Calculated properties

W-doped InGaZnO4 (R3m, 25% of Ga sites substituted, 3.1×10²¹ cm⁻³), non-SOC calculation, crystal with distinct Ga and Zn layers, ordered array of charge-neutral dopants, local symmetry C_s, undoped lattice constants from r2SCAN; HSE06 on r²SCAN geometries (remark: not checked against measurements; another form is close in energy, and other methods may prefer it; dopant states pin the Fermi level, so the carrier count is an estimate); mean energy of the lowest majority-spin W d level in the conduction band (above the valence band edge): 2.95 eV; bottom of the lowest majority-spin W d level in the conduction band (above the valence band edge): 2.82 eV; top of the lowest majority-spin W d level in the conduction band (above the valence band edge): 3.15 eV; occupancy f of the lowest W-d level in the CB (majority spin): 100 %; share on W of the lowest majority-spin W d level in the conduction band: 70 %
SnO2 (P42/mnm) with a substitutional tungsten concentration of 1.7×10²¹ cm⁻³ (6.25% of the tin positions), neutral dopants in a periodic supercell, undoped r2SCAN lattice parameters, without SOC; TASK on r²SCAN geometries (remark: not checked against measurements; dopant states pin the Fermi level, so the carrier count is an estimate); mean energy of the lowest majority-spin W d level in the conduction band (above the valence band edge): 3.45 eV; bottom of the lowest majority-spin W d level in the conduction band (above the valence band edge): 3.38 eV; top of the lowest majority-spin W d level in the conduction band (above the valence band edge): 3.50 eV; occupancy f of the lowest W-d level in the CB (majority spin): 76 %; share on W of the lowest majority-spin W d level in the conduction band: 70 %
SnO2 (P42/mnm) with W on 4.17% of the Sn sites (1.1×10²¹ cm⁻³), periodic array of neutral dopants, at the undoped r2SCAN lattice, no spin-orbit coupling; r²SCAN (remark: not checked against measurements; dopant states pin the Fermi level, so the carrier count is an estimate); mean energy of the lowest majority-spin W d level in the conduction band (above the valence band edge): 3.04 eV; bottom of the lowest majority-spin W d level in the conduction band (above the valence band edge): 3.00 eV; top of the lowest majority-spin W d level in the conduction band (above the valence band edge): 3.08 eV; occupancy f of the lowest W-d level in the CB (majority spin): 33 %; share on W of the lowest majority-spin W d level in the conduction band: 65 %